Simulation summary

## 4H-SiC (P63mc) with a substitutional Be concentration of 3.0×10²¹/cm³ (6.25% of C lattice sites), periodic supercell, dopant charge state q = 0, k site next to 4 Si, undoped r2SCAN cell parameters, site point group 3m, SOC not included
DFT-r2SCAN results
remark: not checked against measurements; another form is close in energy, and other methods may prefer it; the valence band edge is ill-defined
calculated mean energy of the third-lowest minority-spin impurity band in the gap (above the valence band edge): 1.53 eV
calculated bottom of the third-lowest minority-spin impurity band in the gap (above the valence band edge): 0.80 eV
calculated top of the third-lowest minority-spin impurity band in the gap (above the valence band edge): 2.25 eV
filling of the third-lowest minority-spin impurity band in the gap: 6.0 %
share on Be of the third-lowest minority-spin impurity band in the gap: 30 %
share on Be's neighbors of the third-lowest minority-spin impurity band in the gap: 36 %